| Formula | Space group | Case | Functional | Remark | Result |
|---|---|---|---|---|---|
| bare (-111) surface of monoclinic HfO2 | - | reaction WCl5 → WCl4* + Cl* (dissociative adsorption), cell cross-section 1.31 nm² parallel to the surface | r2SCAN+rVV10 | - | d(W-O) of the new bond, product 1.77 Å; d(Cl-Hf) of the new bond, product 2.40 Å |
| amorphous Ga-Zn oxide (Ga:Zn = 1:1) | - | H atom (neighbours Zn at 1.64 Å (which has 3 O), Ga at 1.79 Å (2 O); nearest O at 2.63 and 2.65 Å) at an O vacancy holding one H (charge -1; as H on metal; the missing O was bonded to 2 Ga and 1 Zn; nearest metals Ga at 1.4 Å, Ga at 2.0 Å, Zn at 2.0 Å, Ga at 3.3 Å and Ga at 3.5 Å) | HSE06 on r2SCAN geometries | such values missed their lab check, which had only other elements; a learned potential made the glass; metals trap two of the electrons; includes a lasting rearrangement of the glass | C_Q(²H) 0.070 MHz; EFG tensor asymmetry 0.34 |
| amorphous mixed oxide of indium, gallium and zinc in the atomic proportions 4:1:1 | - | In atom (bonded to 6 O; 3.49 Å from the defect) at interstitial H (charge -1; as H on metal; nearest metals In at 1.8 Å, In at 3.1 Å, In at 3.4 Å, In at 3.5 Å and In at 3.5 Å) | HSE06 on r2SCAN geometries | such values missed their lab check, which had only other elements; a learned potential made the glass; usually not the lowest form at this charge | C_Q(¹¹⁵In) -208 MHz |
| single W atom adsorbed on a pseudomorphic Mo bilayer on Ru(0001) | - | - | RPBE | the same calculation in r2SCAN+rVV10 missed its lab check on metal adatoms; the adatom is partly embedded, or the surface buckles under it; the added element's arrangement is assumed | adatom adsorption energy E_ads (gas-phase atom as zero, negative if bound) -5.789 eV |
| amorphous Si3N4 with 4.3 F and 4.3 NH per nm² | - | O atom (bonded to N of the surface) of reacted O3 (split into O (on N) and O2 (on Si)), coverage 0.86 per nm² | r2SCAN on r2SCAN+rVV10 geometries | one small patch, and a learned potential made the glass; the surface is metastable, as it has a lower form; other products may be lower | ground-state Bader charge of O -0.35 e |
| rutile SnO2 | P42/mnm | Os on Sn's site, net spin 2 μB at charge +2 and 3 μB at charge +1, in a metastable form at charge +2 | HISS | this method missed its lab check | (2+/+) level relative to the valence band maximum 0.99 eV; (2+/+) level's depth below the conduction band minimum 3.06 eV |
| Ruddlesden-Popper phase Sr5Zr4O13 | - | stress-free, space group Cmc2_1, ideal Ruddlesden-Popper cell axes a ≤ b, single domain at 0 K and fixed strain | DFT-LDA | not checked against measurements | min. principal dielectric constant (static) 23.0; middle eigenvalue of ε_static 28.5; largest eigenvalue of the static dielectric tensor 32.1 |
| silicon-I | - | sulfur–tellurium complex (SSi–TeSi), charge +1, nearly C3v symmetry, atom: the defect's S, with 3 Si as neighbours | HSE06 at r2SCAN's lattice | - | highest local vibrational mode (LVM) frequency with only this atom allowed to move (64-site supercell, single-k-point sampling) 307 cm-1 |
| zinc-blende InP | F-43m | Si on In's site next to interstitial H, in its lowest form at each charge | DD-r2SCAN | the pair may not be bound | minimum eigenvalue of the elastic dipole tensor P(q = +2), electron chemical potential at the VBM (positive for a defect that expands the host) -1.7 eV; elastic dipole P_mid (intermediate eigenvalue, positive for outward expansion of the crystal), charge +2, E_F = VBM -1.3 eV; highest elastic dipole principal value for the defect with charge +2, Fermi level at the top of the valence band (expansion positive) 3.2 eV |
| amorphous In-Ga-Zn oxide (In:Ga:Zn = 2:1:3) | - | O atom (bonded to 2 In, 1 Ga and 1 Zn; 2.75 Å from the defect) at interstitial H (charge -1; as H on metal; nearest metals In at 1.9 Å, In at 2.5 Å, In at 2.5 Å, Zn at 2.5 Å and Ga at 2.7 Å) | r2SCAN meta-GGA | not checked against measurements; a learned potential made the glass; usually not the lowest form at this charge; without the cell's charged background, about 0.2 eV higher per unit of positive charge; with the core hole its sign may differ | initial-state contribution to the O 1s binding energy shift from the average over O atoms in the defect-free film -0.10 eV; initial-state chemical shift of the O 1s XPS binding energy from the same atom's defect-free value -0.22 eV |
| non-crystalline In-Ga oxide of metal composition In:Ga = 1:5 | - | Ga atom (bonded to 5 O; 2.21 Å from the defect) at an O vacancy (charge 0; the missing O was bonded to 3 Ga; nearest metals Ga at 1.4 Å, Ga at 1.8 Å, Ga at 2.2 Å, Ga at 3.4 Å and Ga at 3.4 Å) | LAK on r2SCAN geometries | such values missed their lab check; a learned potential made the glass | ⁷¹Ga quadrupole coupling constant (C_Q) -25.6 MHz |
| amorphous GeSe network | - | reaction Ge-Se + NH3 → Ge-NH2 + H-Se of one molecule with one Ge-Se bond, for a single 2.43 Å bond selected for its low transition-state energy, attacked Ge coordinated by 2 Se and 2 Ge, leaving Se by 2 Ge, Ge–Se–Ge angle 94° | r2SCAN+rVV10 | not checked against measurements; a learned potential made the glass | energy of the pre-reaction complex relative to the gas-phase molecule and the bare glass -0.35 eV |
| amorphous SiO2 with 1.4 free OH per nm² | - | reaction Si(SCH3)3* + CH3SH(g) → Si(SCH3)4* + H* (on O) at a top Si atom (originally bonded to 4 O), simulation cell with a 1.45 nm² cross-section parallel to the surface | HSE06-D3(BJ)//r2SCAN+rVV10 | not checked against measurements; a state is an ion pair, not a neutral adsorbed molecule; a state may be metastable; one patch of a glass that a learned potential made; the site is in a strained three-membered ring; the surface is metastable, as it has a lower form | energy of reaction for ligand uptake -0.06 eV |
| reaction NiCp(NO)* → Ni(NO)* + (Cp)* on Ni-terminated δ-Ni2Si(100) (axes b < a < c) precovered with 4.8 I per nm² | - | 1.05 nm² of surface per periodic cell | RPBE//rev-vdW-DF2 | the saddle has no imaginary mode on a rigid slab; the reactant is unbound in this method, so this means little | activation energy from the adsorbed reactant 0.97 eV |
| second transition state in the aqueous cleavage of the Si-N bond of SiCl(OH)2-NHSiH3 (a cluster model of nitride with leftover Cl) by H3PO4 with H3O⁺ | - | 3 further explicit waters, etchant at 1 mol/L, its parts already together, associative path; at this point: Si-N breaks | ωB97M-V/SMD//B3LYP-D4 | - | Wiberg bond order (WBO) of the silicon–nitrogen bond to the leaving group 0.16; IAO partial charge of the central Si 1.76 e; IAO atomic charge on the departing N atom -0.98 e |
| HfZrO4 | Pc | F on O's site next to F on O's site, polar orthorhombic phase, Hf and Zr in alternate (001) planes, charge +1, spin 1/2, on the O site with 1 Hf and 2 Zr at a mean 2.11 Å and the O site with 2 Hf and 1 Zr at a mean 2.11 Å, about C1 symmetry, nucleus: F with 2 Zr at 2.18 to 2.30 Å, 1 Hf at 2.23 Å and 1 O at 2.47 Å, part of the defect, 2.18 Å from the atom with the most spin | DD-PBE0 on HSE06 geometries | this charge is never the stable one | a_iso(¹⁹F) -1.00 MHz; axial component b of the fluorine-19 hyperfine interaction (A∥ = a_iso + 2b) 13.3 MHz; Voronoi spin population of the atom 0.028 electrons |